Simulation summary

interstitial H near the SiO2/Si0.75Ge0.25(110) interface, with the Si0.75Ge0.25 strained to Si, host a-SiO2, depth from interface 2: 5.2 Å, bonded neighbors: 1 O at q = +1, 1 Si at q = -1
functional: TASK
remark: one site in one model; a metastable level in HSE06; the same calculation in HSE06 missed its lab check
energy of the +1/0 transition level relative to the valence-band edge of Si0.75Ge0.25: 0.82 eV
energy of the 0/-1 transition level relative to the valence-band edge of Si0.75Ge0.25: 0.01 eV